{"compound": "B1 Fe1 N2", "space_group": "No. 187", "method": "rVV10", "heat of formation [eV/atom]": 0.02}
{"compound": "Sr2BiTaO6 (strontium bismuth tantalum oxide)", "space_group": "No. 87", "method": "GGA-PBE", "heat of formation [eV/atom]": -2.53}